Simulation summary

- F_O in amorphous In-Ga-Zn-O (In:Ga:Zn = 1:1:2), host O site with Zn/In/Zn/In neighbours originally at 1.98/2.11/2.13/2.21 Å, EF at CB minimum, w.r.t. ½F2 and ½O2: r2SCAN (remark: a learned potential made the glass; not checked against measurements; one site in one model; in a larger cell the conduction band may take its electrons) ΔEf (charge -1) 1.51 eV
- surface reaction SiH2OC(CH3)(CHC(CH3)(O))(ads) → acac(ads) + SiH2(ads) on CsCl-type RuSi(110) with Ru/Si termination, acac: acetylacetonate: harmonic transition-state theory on r²SCAN+rVV10//rev-vdW-DF2 (remark: the same calculation in rev-vdW-DF2 missed its lab check on barriers) lg(k_fwd/s⁻¹) at 200 °C 2.2, lg(k_fwd/s⁻¹) at 300 °C 4.3, lg(k_fwd/s⁻¹) at 400 °C 5.7, log₁₀(k_−1/s⁻¹), reverse step, per site with θ = 1 for each reacting adsorbate, T = 300 °C 9.3